Simulation summary

- monoclinic MoTa7 [C2/m]: PET-OMat-S (machine-learned potential) atomic volume 17.9 A^3/atom
- FeNi4PdSb [P4/mmm]: r²SCAN magnetization M 0.00 μB/atom
- α-N4Si3 [P31c], +1.8% shear, axes [0001] and [11-20]: GGA-PBEsol elastic strain energy 1.318 meV per atom, shear stress τ 2.222 GPa
- trigonal Li14N6O3P2 [P-3], (0001) biaxial strain, ε = -2.4%: GGA-PBEsol (remark: doubtful) hole effective mass (harmonic mean over directions) 2.140 m0
- hexagonal HfN6Zr5 [P-62m]: r²SCAN+D3(BJ) atomic volume 13.0 A^3/atom
- rhombohedral C4Si [R3m], +1.2% uniaxial strain parallel to [0001]: r²SCAN calculated minimum direct energy gap 3.470 eV
- monoclinic AsGe2Mg2P3 [Pm], under uniaxial strain of -3% in the [001] direction, other dimensions fixed: r²SCAN elastic strain energy 7.237 meV per atom, uniaxial stress (tension positive) -3.422 GPa
- tetragonal CrCu2Pd5 [I4/mmm]: DFT-LDA (remark: not the ground state; doubtful: it includes the strain energy of another functional's geometry) ΔEf -0.02 eV/atom
- Ga2AlN3 [Cm], Cm order with 50% unlike pairs: r²SCAN+rVV10 (remark: doubtful: it includes the strain energy of another functional's geometry) energy difference ΔE with respect to the Cm arrangement having 44% dissimilar-atom pairs -2.284 meV per atom
- MnFeNi2 [Pmmm], +1.5% uniaxial strain along [001]: GGA-PBEsol (remark: not the ground state; doubtful) uniaxial stress (tension positive) 4.674 GPa
- trigonal Al2GeMgO6 [P-3m1]: HSE06+D3 atomic volume 10.5 A^3/atom
- tetragonal Al6CoLa [P4/mmm]: PET-OMat-S (machine-learned potential) B0 83 GPa